Simulation summary

crystal; symmetry; theory; result
Tl₂SrP₂O₆; C2/m; r²SCAN; "nearest-neighbour bond length d(P–O) 1.53 Å; nearest-neighbour bond length d(Sr–O) 2.48 Å; nearest-neighbour bond length d(Tl–O) 2.92 Å"
NaTlWCl₆ (sodium thallium tungsten chloride); P3̄1c; r²SCAN+U+rVV10; "m_h* (ab plane) 3.7 m₀; m_h* along c 6.7 m₀"
CaLaPt₈B₂ (calcium lanthanum platinum boride); P6/mmm; r²SCAN; "avg. Bader charge (Ca) 1.46 e; avg. Bader charge (La) 1.77 e; avg. Bader charge (Pt) -0.49 e; avg. Bader charge (B) 0.36 e"
KCr(SO4)2; P-3; r²SCAN+U; incompressibility 30 GPa
Na₃TaF₈ (sodium tantalum fluoride); C2/c; r²SCAN; incompressibility 50 GPa
CaRuPF; P4/nmm; r²SCAN; D(E_F) 0.27 per eV per atom
Rb₂CrTiS₄ (rubidium chromium titanium sulfide); Fddd; r²SCAN+rVV10; "N_V (300 K) 3.6e+20 cm⁻³; splitting between the top valence band and the next same-spin band 0.00 eV; absolute energy difference between the majority- and minority-spin VBMs 1.66 eV"
Cs3Sb2I9; P63/mmc; r²SCAN+rVV10; formation energy -1.04 eV atom⁻¹
CsHoGeSe₃; P2₁/m; r²SCAN+rVV10 shifted to the HSE06 gap; "n(0) 2.57; ion-clamped dielectric constant 6.63; optical constant n at 589 nm 3.04; Δn(λ → ∞) 0.450; double refraction for 589 nm light 1.264; lowest photon energy with direct absorption coefficient α_dir ≥ 1 μm⁻¹ 1.68 eV"
TiIr₂Al₈ intermetallic; Immm; r²SCAN; "titanium 3d density of states at the Fermi energy per eV per titanium atom 0.99; iridium 5d density of states at the Fermi energy per eV per iridium atom 0.21; aluminum 3p density of states at the Fermi energy per eV per aluminum atom 0.14"
LaMgRh₂Ga₂ intermetallic; P3̄m1; r²SCAN; "average Bader volume of La 23.5 Å3; average Bader volume of Mg 5.5 Å3; average Bader volume of Rh 24.4 Å3; average Bader volume of Ga 18.3 Å3"
PtAu₂Al₆ intermetallic; Immm; r²SCAN; "unscreened plasma frequency 7.50 eV; root-mean-square Fermi velocity 10.9 ×10⁵ m/s; ρ_0 × λ 9.93 ×10⁻¹⁶ Ω m²; lowest plasma frequency ω_p 7.21 eV; maximum plasma frequency 7.71 eV; product of resistivity and electron mean free path along the most favourable axis 9.33 ×10⁻¹⁶ Ω m²"
Rb₂NaSnOF₅; I4mm; r²SCAN; "m_h* (ab plane) 3.0 m₀; m_h* along c 10 m₀"
RhGaAl₄ intermetallic; I4₁/amd; r²SCAN; maximum ρλ over the transport axes 14.9 ×10⁻¹⁶ Ω m²
Y10In3Bi3; P-62m; r²SCAN; net spin moment μ_S from a spin-orbit calculation 1.36 μB per formula unit
Mn3Sb2O4Br4; Cmce; r²SCAN+U+rVV10; net spin moment 0.00 μB/atom
Zr₄GaC₂ (zirconium gallium carbide); Cmcm; r²SCAN; "average Bader volume of Zr 14.8 Å3; average Bader volume of Ga 25.3 Å3; average Bader volume of C 15.5 Å3"
RbFeSbF₆; P1; r²SCAN+U; CBM effective mass 3.20 m₀
C₅H₃N₂S₂; P2₁; HSE06; magnitude of the largest N magnetic moment within atomic spheres 0.28 Bohr magnetons
K₆PbO₅ (potassium lead oxide); I4mm; r²SCAN; calculated spin-orbit-corrected direct band-gap energy 2.01 eV
MnAs₂O₆; P3̄1m; HSE06; calculated lowest direct bandgap 3.83 eV
K₃Hg₂Cl₂F₅; I4/mmm; r²SCAN; "electron effective mass for density of states calculations 0.52 m₀; effective density of states for electrons at T = 300 K 9.3e+18 cm⁻³; spacing of the two lowest CBs 1.34 eV; effective mass (holes) 2.6 m₀; valence-band density-of-states effective mass 6.2 m₀; N_V (300 K) 3.9e+20 cm⁻³"
RbTiF₄ (rubidium titanium fluoride); P4/mbm; r²SCAN+U shifted to the HSE06 gap; "n_o(589 nm) 1.48; refractive index at 589 nm for light polarized along c 1.52"
fluorite-type CoF₂; -; r²SCAN+U; "n(Co 3d) per atom summed over filled states 7.1; occupied Co 3d band center relative to the valence band maximum -1.91 eV; n(F 2p) per atom summed over filled states 5.7; occupied F 2p band center relative to the valence band maximum -3.66 eV"